{"formula": "Hf2Pt9Zn", "sg": "P4/mmm", "case": "Au substituting for Pt (site 2 of 4), 1 in 18", "xc": "r2SCAN+SOC", "mean density of states in a window of roughly ±0.4 eV centred on EF [states/eV per atom]": 0.423}
{"formula": "Ga₂SnI₆", "sg": "No. 146", "case": "indium dopant on a tin site (In_{Sn}), 1 of 4 replaced", "xc": "rVV10", "total spin moment per cell [Bohr magnetons]": 0.999, "largest single-site spin moment (m_max) [Bohr magnetons]": 0.257}